First-principles data

RbCrCl3 (P-1), neutral Cl interstitial, 30-atom cell by HSE06 (remark: not the ground state; doubtful) => calculated widest gap in the density of states around E$_F$ 1.984 eV
WTi$_2$VO$_8$ (Cmmm, orthorhombic), point defect N$_{O}$ (next to 2 Ti and 1 V), sublattice concentration 1/16 by r2SCAN (remark: not the ground state) => energy of substitution 3.3 eV
Sc$_2$ZrN$_3$ (10$\bar{1}$0) surface (P$\bar{3}$m1, trigonal), thickness t = 8.3 Å by PBEsol => density of states within about 0.2 eV of the Fermi energy 0.328 states/eV per atom
Mg2Sc2Pd (I4/mmm), (110) surface, 9.2 Å film by r2SCAN => calculated bandgap 0.0 eV
In$_4$GaAl$_2$As$_7$ (Cm, monoclinic), point defect V$_{As}^{0}$ (site 4 of 7), vs. pure elements, 42 atoms/cell by vdW-DF2 (remark: doubtful: it includes the strain energy of another functional's geometry) => ΔE$_f$ 1.2 eV
Rb$_2$HfF$_6$ (rubidium hexafluorohafnate(IV)) (P$\bar{3}$m1, trigonal), (11$\bar{2}$0)-oriented surface, thickness t = 12.2 Å by LDA => electron affinity (EA) 1.7 eV
Bi$_2$O$_2$Te (bismuth oxytelluride) (I4/mmm, tetragonal), point defect Mn$_{Bi}$, sublattice concentration 1/10 by r2SCAN => energy of substitution -0.9 eV
CuCo$_2$Sn$_2$ (Pmma, orthorhombic) by TM (remark: doubtful: it includes the strain energy of another functional's geometry) => formation energy -0.2 eV atom⁻¹